Calculated properties

DFT-PBEsol gives Zn replacing Pt in Pt₂NiAl₃ [P4̄m2] (1-in-8 replacement) a substitutional energy of 2.11 eV.

DFT-PBEsol gives the (001) surface of Ti2TaGe6 [C222] (6.7 Å film) a density of electronic states g(E) within roughly 0.2 eV on either side of the Fermi level of 0.988 states/eV per atom.

HISS predicts that the (0001) surface of Pt2ZnGe2 [P-3m1] (10.3 Å film) (remark: doubtful: it includes the strain energy of another functional's geometry) has a surface energy per unit area of 0.67 J/m2.

r2SCAN+rVV10 gives the neutral P vacancy (site 1 of 5) in In₂Al₆P₅As₃ [P3m1] (48-atom simulation cell) a maximum atom-resolved spin moment of 0.108 Bohr magnetons.

DFT (r2SCAN) gives a neutral O self-interstitial in CsAgO [I4/mmm] (36-atom simulation cell) a maximum change in position of a host atom of 0.140 Å.

DFT (r2SCAN) gives a 2D sheet of HfZrV₂Se₈ [C2/m] (1 layer thick) (remark: doubtful: it includes the strain energy of another functional's geometry) a heat of formation of -1.13 eV atom⁻¹.

PET-OMat-S (machine-learned potential) predicts that Co₂NbGe₂ [I4/mmm] has a bulk modulus B_0 of 172 GPa.

PBEsol+D3 gives a neutral S vacancy (site 4 of 4) in CdHgSSe [Cm] (32-atom cell, from the pure elements) (remark: doubtful: it includes the strain energy of another functional's geometry) a formation enthalpy of 3.42 eV.